Simulation summary

Task: estimate the r2SCAN+D3(BJ) result for ZrMoN2 [Pmmn, #59].
Answer: ΔE_f -1.15 eV/atom